Calculated properties

## Cu3ZnGa3 intermetallic [R-3m]
DFT-r2SCAN results
spin polarisation of the current, negative for the minority spin: 0.00 %
lowest plasma frequency of any direction: 5.86 eV
highest plasma frequency of any direction: 6.72 eV
resistivity times mean free path: 12.1 10⁻¹⁶ Ω m²
resistivity times mean free path, along the best axis: 11.4 10⁻¹⁶ Ω m²
resistivity times mean free path, along the worst axis: 13.7 10⁻¹⁶ Ω m²

## MgAuZn2 intermetallic [F-43m]
DFT-r2SCAN results
spin polarisation of the current, negative for the minority spin: 0.00 %
lowest plasma frequency of any direction: 8.81 eV
highest plasma frequency of any direction: 8.81 eV
resistivity times mean free path: 9.1 10⁻¹⁶ Ω m²
resistivity times mean free path, along the best axis: 9.1 10⁻¹⁶ Ω m²
resistivity times mean free path, along the worst axis: 9.1 10⁻¹⁶ Ω m²

## YGa2 intermetallic [P6/mmm]
DFT-r2SCAN results
spin polarisation of the current, negative for the minority spin: 0.00 %
lowest plasma frequency of any direction: 4.18 eV
highest plasma frequency of any direction: 5.05 eV
resistivity times mean free path: 15.7 10⁻¹⁶ Ω m²
resistivity times mean free path, along the best axis: 14.5 10⁻¹⁶ Ω m²
resistivity times mean free path, along the worst axis: 18.8 10⁻¹⁶ Ω m²

## Sc2AuZn intermetallic [P4/mmm]
DFT-r2SCAN results
spin polarisation of the current, negative for the minority spin: 0.00 %
lowest plasma frequency of any direction: 2.93 eV
highest plasma frequency of any direction: 4.91 eV
resistivity times mean free path: 19.7 10⁻¹⁶ Ω m²
resistivity times mean free path, along the best axis: 12.4 10⁻¹⁶ Ω m²
resistivity times mean free path, along the worst axis: 27.8 10⁻¹⁶ Ω m²